Computed values

[DFT (PBEsol)] ThCr2Si2-type BaNi2As2, +0.75% isotropic strain within the (001) plane: strain normal to the (001) plane = -1.102 %
[DFT (PBE)] Si3Sn (space group P-4m2, #115), +1.6% isotropic strain within the (001) plane: strain normal to the (001) plane = -1.271 %
[DFT (PBE)] WTeMo2O12 (space group I4mm, #107), +1% isotropic strain within the (001) plane: strain normal to the (001) plane = -0.257 %
[DFT (r2SCAN)] RuCoAl2 (space group P4/mmm, #123), -2.4% isotropic strain within the (001) plane: strain normal to the (001) plane = 2.047 %
[DFT (PBEsol)] Ga2AlSb3 (space group I-4m2), -2% biaxial strain in the (001) plane: strain normal to the (001) plane = 1.861 %
[DFT (PBEsol)] beta-molybdenum digermanide (space group I4/mmm, #139), -0.5% isotropic strain within the (001) plane: strain normal to the (001) plane = 0.249 %
[DFT (r2SCAN)] chalcopyrite CdSnSb2, -0.75% isotropic strain within the (001) plane: strain normal to the (001) plane = 0.906 %
[DFT (PBEsol)] W2NiCuAl4 (space group P4/mmm, #123), +0.8% isotropic strain within the (001) plane: strain normal to the (001) plane = -1.018 %
[DFT (PBEsol)] In5N2P2As (space group I-4m2, #119), -2% isotropic strain within the (001) plane: strain normal to the (001) plane = 2.623 %
[DFT (PBEsol)] Ruddlesden-Popper barium orthostannate (space group I4/mmm, #139), +1.5% isotropic strain within the (001) plane: strain normal to the (001) plane = -1.008 %
[DFT (PBEsol)] barium iron niobate (Ba2FeNbO6) (space group P4/mmm, #123), +0.75% isotropic strain within the (001) plane: strain normal to the (001) plane = -0.742 %
[DFT (PBEsol)] HfGeO4 (space group P-421m), -1.2% biaxial strain in the (001) plane: strain normal to the (001) plane = 0.818 %
[DFT (r2SCAN)] W2Si3C5 (space group I-4m2, #119), -2% isotropic strain within the (001) plane: strain normal to the (001) plane = 1.805 %
[DFT (PBEsol)] CdZnC4N4S4 (space group I-4, #82), +2.4% isotropic strain within the (001) plane: strain normal to the (001) plane = -4.340 %
[DFT (PBEsol)] SnSiGe2 (space group I-42d), +1.5% biaxial strain in the (001) plane: strain normal to the (001) plane = -1.282 %
[DFT (PBEsol)] cristobalite-type boron arsenate, +1.5% isotropic strain within the (001) plane: strain normal to the (001) plane = -1.244 %
[DFT (PBEsol)] D022 VPd3 (space group I4/mmm), -2.4% biaxial strain in the (001) plane: strain normal to the (001) plane = 2.972 %
[DFT (PBEsol)] KLaSn2O6 (space group I-42m, #121), -1.5% isotropic strain within the (001) plane: strain normal to the (001) plane = 1.167 %
[DFT (PBEsol)] TaNbRu2 (space group P4/mmm, #123), -1.6% isotropic strain within the (001) plane: strain normal to the (001) plane = 2.107 %
[DFT (r2SCAN)] LuBa2Cu3O6 (space group P4/mmm), -0.8% biaxial strain in the (001) plane: strain normal to the (001) plane = 0.696 %
[DFT (PBE)] TbRhSi3 (space group I4mm, #107), -1.5% isotropic strain within the (001) plane: strain normal to the (001) plane = 1.108 %
[DFT (PBE)] ZrTaC2 (space group P4/mmm), +1.6% biaxial strain in the (001) plane: strain normal to the (001) plane = -0.594 %
[DFT (PBEsol)] Sr2RuNbO6 (space group I4/m, #87), -0.75% isotropic strain within the (001) plane: strain normal to the (001) plane = 0.539 %
[DFT (PBE)] CdZn4Te5 (space group I-4m2, #119), +1.5% isotropic strain within the (001) plane: strain normal to the (001) plane = -1.684 %